bare Rh(111), C atom (bonded to 3 H and Al, and to Rh of the surface; one of 2 alike) of intact adsorbed AlMe3, coverage 1.01 per nm² / r²SCAN+rVV10 / shortest C-H bond distance: 1.09 Å / largest bonded C–H distance: 1.10 Å / carbon–aluminum bond length: 2.29 Å / adsorbate–surface C–Rh bond length: 2.15 Å / height relative to the topmost heavy atom of the surface before adsorption: 2.3 Å
dehydrated amorphous SiO<sub>2</sub> surface exposing strained silicon atoms and bearing 1.4 free OH groups per square nanometer, C atom (bonded to 3 H and N; one of 2 alike) of intact adsorbed SiMe3(NMe2), coverage 0.69 × 10¹⁴ cm⁻² / r²SCAN+rVV10 (remark: one small patch, and a learned potential made the glass; the surface is metastable, as it has a lower form) / shortest C-H bond distance: 1.08 Å / largest bonded C–H distance: 1.09 Å / carbon–nitrogen bond length: 1.50 Å / height relative to the topmost heavy atom of the surface before adsorption: 0.9 Å
Si(100)-(2×1) with the dangling bond of every dimer atom saturated by one H, C atom (in C6H15O3Si; bonded to 2 H, O and C; one of 3 alike) of the adsorbed product of the step Si-H* + Si(OEt)4 → Si-Si(OEt)3* + EtOH, coverage 0.85 × 10¹⁴ cm⁻² / r²SCAN+rVV10 (remark: the product may have lower forms) / shortest C-H bond distance: 1.09 Å / largest bonded C–H distance: 1.10 Å / carbon–oxygen bond length: 1.44 Å / r(C-C): 1.51 Å / height relative to the topmost heavy atom of the surface before adsorption: 3.0 Å
GaN(0001) with OH (θ = 3/4) and H<sub>2</sub>O (θ = 1/4) coadsorbed on separate top-layer Ga atoms, C atom (in C3H9Si; bonded to 3 H and Si; one of 3 alike) of the adsorbed product of the step O-H* + SiMe3(NMe2) → O-SiMe3* + HNMe2, coverage 0.95 × 10¹⁴ cm⁻² / r²SCAN+rVV10 (remark: the slab has an unscreened polarization field; the surface is metastable, as it has a lower form; the product may have lower forms) / shortest C-H bond distance: 1.09 Å / largest bonded C–H distance: 1.10 Å / carbon–silicon bond length: 1.88 Å / height relative to the topmost heavy atom of the surface before adsorption: 2.5 Å
H-terminated Si<sub>0.5</sub>Ge<sub>0.5</sub>(100)-(2×1) (one H per dimer atom), C atom (in C2H6Al; bonded to 3 H and Al; one of 2 alike) of reacted AlMe3 (split into C2H6Al (on Ge) and CH3 (on Si)), coverage 0.82 × 10¹⁴ cm⁻² / r²SCAN+rVV10 (remark: one random arrangement of the alloy; other products may be lower) / shortest C-H bond distance: 1.09 Å / largest bonded C–H distance: 1.10 Å / carbon–aluminum bond length: 1.95 Å / height relative to the topmost heavy atom of the surface before adsorption: 3.1 Å
β-Si<sub>3</sub>N<sub>4</sub> (0001) with surface densities of 6.0 nm⁻² for NH<sub>2</sub> and 6.0 nm⁻² for NH, C atom (in C4H12NSi; bonded to 2 H, N and C; one of 2 alike) of the adsorbed product of the step N-H* + SiH2(NEt2)2 → N-SiH2(NEt2)* + HNEt2, coverage 0.67 × 10¹⁴ cm⁻² / r²SCAN+rVV10 (remark: the product may have lower forms) / shortest C-H bond distance: 1.09 Å / largest bonded C–H distance: 1.10 Å / carbon–nitrogen bond length: 1.46 Å / r(C-C): 1.53 Å / height relative to the topmost heavy atom of the surface before adsorption: 2.4 Å
Mo(110)-(2×1)-O (θ = 1/2, 3-fold hollow sites), C atom (in CH3; bonded to 3 H, and to 3 Mo of the surface) of reacted AlMe2(OiPr) (split into C4H10AlO (on Mo and O) and CH3 (on Mo)), coverage 0.89 × 10¹⁴ cm⁻² / r²SCAN+rVV10 (remark: other products may be lower) / shortest C-H bond distance: 1.10 Å / largest bonded C–H distance: 1.11 Å / minimum adsorbate–substrate bond length d(C–Mo): 2.27 Å / maximum bond length r<sub>max</sub>(C–Mo_surf): 2.64 Å / height relative to the topmost heavy atom of the surface before adsorption: 0.8 Å
clean TiN(100) surface, C atom (bonded to 3 H and Pt; one of 3 alike) of intact adsorbed Pt(MeCp)Me3, coverage 0.86 × 10¹⁴ cm⁻² / r²SCAN+rVV10 (remark: partly dissociated, with a bond stretched by over 18%) / shortest C-H bond distance: 1.10 Å / largest bonded C–H distance: 1.11 Å / carbon–platinum bond length: 2.12 Å / height relative to the topmost heavy atom of the surface before adsorption: 2.7 Å
H/Ru(0001) (1 ML, fcc hollow), C atom (in C6H18N3Sn; bonded to 3 H and N; one of 6 alike) of reacted Sn(NMe2)4 (split into C6H18N3Sn (on Ru) and C2H7N (with H from the slab, with no bond to the surface)), coverage 0.99 × 10¹⁴ cm⁻² / r²SCAN+rVV10 (remark: other products may be lower) / shortest C-H bond distance: 1.09 Å / largest bonded C–H distance: 1.10 Å / carbon–nitrogen bond length: 1.44 Å / height relative to the topmost heavy atom of the surface before adsorption: 5.5 Å
OH-terminated m-HfO<sub>2</sub>(-111) (terminal OH: 2.3 nm⁻², bridging OH: 2.3 nm⁻²), C atom (bonded to 3 H and C) of intact adsorbed BuPO3H2, coverage 0.76 × 10¹⁴ cm⁻² / r²SCAN+rVV10 (remark: at best metastable, as a reacted form is lower) / shortest C-H bond distance: 1.09 Å / largest bonded C–H distance: 1.10 Å / r(C-C): 1.52 Å / height relative to the topmost heavy atom of the surface before adsorption: 1.9 Å
hydroxylated β-Ga2O3(010), with 5.8 terminal OH and 5.8 bridging OH per nm², C atom (in C9H24HfN3; bonded to 2 H, N and C; one of 3 alike) of the adsorbed product of the step O-H* + Hf(NEtMe)4 → O-Hf(NEtMe)3* + HNEtMe, coverage 0.73 per nm² / r²SCAN+rVV10 (remark: the product may have lower forms) / shortest C-H bond distance: 1.09 Å / largest bonded C–H distance: 1.10 Å / carbon–nitrogen bond length: 1.46 Å / r(C-C): 1.53 Å / height relative to the topmost heavy atom of the surface before adsorption: 1.1 Å
pristine Cu(111), C atom (bonded to 3 H and N; one of 2 alike) of intact adsorbed HNMe2, coverage 1.14 × 10¹⁴ cm⁻² / r²SCAN+rVV10 / shortest C-H bond distance: 1.09 Å / largest bonded C–H distance: 1.10 Å / carbon–nitrogen bond length: 1.47 Å / height relative to the topmost heavy atom of the surface before adsorption: 2.9 Å
gaseous pentakis(dimethylamido)tantalum (Ta(NMe2)5), C atom (bonded to 3 H and N; one of 10 alike), isolated molecule / r²SCAN+rVV10 / shortest C-H bond distance: 1.09 Å / largest bonded C–H distance: 1.10 Å / carbon–nitrogen bond length: 1.44 Å
pristine Ir(111), C atom (bonded to 3 H and Al, and to Ir of the surface) of intact adsorbed AlMe2(OiPr), coverage 0.98 × 10¹⁴ cm⁻² / r²SCAN+rVV10 (remark: partly dissociated, with a bond stretched by over 18%) / shortest C-H bond distance: 1.09 Å / largest bonded C–H distance: 1.11 Å / carbon–aluminum bond length: 2.32 Å / adsorbate–surface C–Ir bond length: 2.16 Å / height relative to the topmost heavy atom of the surface before adsorption: 2.3 Å
clean RuAl(110) surface, C atom (bonded to 3 H and C; one of 2 alike) of intact adsorbed tricarbonyl(2,3-dimethylbutadiene)ruthenium, coverage 1.00 × 10¹⁴ cm⁻² / r²SCAN+rVV10 (remark: at best metastable, as a reacted form is lower) / shortest C-H bond distance: 1.09 Å / largest bonded C–H distance: 1.10 Å / r(C-C): 1.50 Å / height relative to the topmost heavy atom of the surface before adsorption: 4.8 Å
gaseous butanethiol (BuSH), C atom (bonded to 2 H and 2 C; the lower in binding energy of 2 such), isolated, in vacuum / r²SCAN+rVV10 / shortest C-H bond distance: 1.09 Å / largest bonded C–H distance: 1.10 Å / shortest C–C bond length: 1.52 Å / maximum C–C bond length: 1.53 Å
amorphous Al<sub>2</sub>O<sub>3</sub> bearing 7.2 fluorine atoms per square nanometer, C atom (bonded to 3 H, and to Al of the surface) of intact adsorbed AlMe3, coverage 0.90 × 10¹⁴ cm⁻² / r²SCAN+rVV10 (remark: one small patch, and a learned potential made the glass; the surface is metastable, as it has a lower form; partly dissociated, with a bond stretched by over 18%; at best metastable, as a reacted form is lower; a bond of the surface opens) / shortest C-H bond distance: 1.09 Å / largest bonded C–H distance: 1.10 Å / adsorbate–surface C–Al bond length: 2.01 Å / height relative to the topmost heavy atom of the surface before adsorption: 0.5 Å
pristine W(110), C atom (in C2H4O; bonded to 3 H and C, and to W of the surface) of reacted acetic acid (split into C2H4O (on W) and O (on W)), coverage 0.88 × 10¹⁴ cm⁻² / r²SCAN+rVV10 (remark: other products may be lower) / shortest C-H bond distance: 1.09 Å / largest bonded C–H distance: 1.16 Å / r(C-C): 1.50 Å / adsorbate–surface C–W bond length: 2.51 Å / height relative to the topmost heavy atom of the surface before adsorption: 2.5 Å
clean m-ZrO<sub>2</sub>(-111), C atom (bonded to 2 H, N and C, and to Zr of the surface) of intact adsorbed Hf(NEtMe)4, coverage 0.75 × 10¹⁴ cm⁻² / r²SCAN+rVV10 / shortest C-H bond distance: 1.10 Å / largest bonded C–H distance: 1.12 Å / carbon–nitrogen bond length: 1.47 Å / r(C-C): 1.53 Å / adsorbate–surface C–Zr bond length: 2.91 Å / height relative to the topmost heavy atom of the surface before adsorption: 1.2 Å
bare a-InGaZnO<sub>4</sub>, C atom (in C2H5; bonded to 2 H and C, and to Ga of the surface) of reacted GaEt3 (split into C4H10Ga (on O) and C2H5 (on Ga)), coverage 0.86 × 10¹⁴ cm⁻² / r²SCAN+rVV10 (remark: one small patch, and a learned potential made the glass; other products may be lower) / shortest C-H bond distance: 1.09 Å / largest bonded C–H distance: 1.10 Å / r(C-C): 1.53 Å / adsorbate–surface C–Ga bond length: 1.95 Å / height relative to the topmost heavy atom of the surface before adsorption: -0.6 Å
pristine CoSi<sub>2</sub>(111) terminated by a complete Si–Co–Si triple layer, C atom (in C8H24N4Ta; bonded to 3 H and N; one of 8 alike) of reacted Ta(NMe2)5 (split into C8H24N4Ta (on Co and Si) and C2H6N (on Si)), coverage 0.91 × 10¹⁴ cm⁻² / r²SCAN+rVV10 (remark: other products may be lower) / shortest C-H bond distance: 1.09 Å / largest bonded C–H distance: 1.10 Å / carbon–nitrogen bond length: 1.47 Å / height relative to the topmost heavy atom of the surface before adsorption: 2.5 Å
pristine Pt(111), C atom (in C3H9Si; bonded to 3 H and Si; one of 3 alike) of reacted SiMe3Cl (split into C3H9Si (on Pt) and Cl (on Pt)), coverage 0.94 × 10¹⁴ cm⁻² / r²SCAN+rVV10 (remark: other products may be lower) / shortest C-H bond distance: 1.09 Å / largest bonded C–H distance: 1.10 Å / carbon–silicon bond length: 1.87 Å / height relative to the topmost heavy atom of the surface before adsorption: 3.2 Å
bare C54-TiSi2(001), C atom (in C2H6Ga; bonded to 3 H and Ga, and to Ti of the surface; one of 2 alike) of reacted GaMe3 (split into C2H6Ga (on Si and Ti) and CH3 (on Si and Ti)), coverage 0.64 per nm² / r²SCAN+rVV10 (remark: the thin slab distorts; the surface is metastable, as it has a lower form; other products may be lower) / shortest C-H bond distance: 1.09 Å / largest bonded C–H distance: 1.11 Å / carbon–gallium bond length: 2.01 Å / adsorbate–surface C–Ti bond length: 2.74 Å / height relative to the topmost heavy atom of the surface before adsorption: 2.7 Å
hydroxylated hexagonal La<sub>2</sub>O<sub>3</sub>(0001) (10.0 OH/nm²), C atom (in C6H16HfN2; bonded to 2 H, N and C; one of 2 alike) of the adsorbed product of the step O-H* + O-Hf(NEtMe)3* → (O)2Hf(NEtMe)2* + HNEtMe (earlier: Hf(NEtMe)4 binds at O-H and loses NEtMe as HNEtMe), coverage 0.83 × 10¹⁴ cm⁻² / r²SCAN+rVV10 (remark: one of several forms of this termination; the surface is metastable, as it has a lower form; the product may have lower forms) / shortest C-H bond distance: 1.10 Å / largest bonded C–H distance: 1.11 Å / carbon–nitrogen bond length: 1.46 Å / r(C-C): 1.53 Å / height relative to the topmost heavy atom of the surface before adsorption: 2.6 Å